Compound	Space group	Method	Hill-averaged shear modulus GH [GPa]	VRH-averaged elastic modulus E [GPa]	C11 [GPa]	C12 [GPa]	C44 [GPa]	Polycrystalline Poisson's ratio ν (Hill average)
cubic Na9NTe3	Pm-3m	PET-OMat-S (machine-learned potential)	14.02	34.98	39.03	15.07	15.58	0.247